Simulation summary

[HISS] Pb3SSeTe in C2/m: calculated direct gap E_g,dir = 0.886 eV
[r²SCAN] Ba2GaSe in Cmcm, #63: mean atomic volume = 37.2 A^3/atom
[N12] H2MnOCl2 in Pnma, #62, (100) facet, 13.3 Å film: E_vac − E_VBM = 5.45 eV
[MEAM (force field)] Mn5Co in Cmmm, #65: K_0 = 148 GPa
[N12] Cs2PtF4Cl2 in I4/mmm: mean atomic volume = 24.1 A^3/atom
[HSE] ordered KSbSe0.5Te1.5 in P1, #1, neutral H interstitial, 32-atom cell: calculated largest gap near E_F = 1.123 eV, calculated ε(lowest unoccupied) − ε(highest occupied) = 0.000 eV
[r²SCAN] Zr4Zn3Al in P4/mmm, #123, neutral Al on the Zn site (site 1 of 2), 32-atom cell: mean density of states in a window of roughly ±0.4 eV centred on E_F = 0.657 states/eV per atom
[PBE0-1/3] cubic CaSiO3 perovskite in Pm-3m, #221, Pd replacing Ca, 12.5% Pd: net magnetic moment of the simulation cell (spin only) = 2 μB, maximum site-projected spin moment = 1.605 μB
[HSE] ordered GeS0.25Se0.75 in P21/m, #11, free-standing 2D crystal, 3 layers: calculated direct gap E_g,dir = 1.678 eV, directional harmonic mean hole mass ⟨1/m_h*⟩⁻¹ = 0.412 mₑ
[GGA-PBEsol] CsK5S6 in Amm2, #38: mean atomic volume = 31.0 A^3/atom
[GGA-PBEsol] PdNiZnIn in F-43m, #216: mean atomic volume = 14.5 A^3/atom
[HSE] ThRh4B4 in P42/nmc, Gd substituting for Th, 1 in 4: substitution energy = 0.36 eV
[r²SCAN+D4] MgZnGa4O8 in C2/m, Cd substituting for Ga (4-fold site), 1 in 8: substitution energy = 3.97 eV
[GGA-PBEsol] corundum-type V2O3, In replacing vanadium, 1 in 16 (remark: doubtful): mean density of states in a window of roughly ±0.4 eV centred on E_F = 0.653 states/eV per atom, maximum site-projected spin moment = 1.203 μB
[r²SCAN] Ba2CrO3F in P4/nmm, #129: calculated largest gap near E_F = 1.545 eV, calculated ε(lowest unoccupied) − ε(highest occupied) = 1.545 eV
[r²SCAN] Ag5Al in Cmmm, #65, (010) facet, 6.0 Å film: average nearest-neighbor distance = 2.799 angstrom, slab thickness d between the centres of the outermost atoms = 3.893 angstrom, shortest interatomic distance d_min = 2.793 angstrom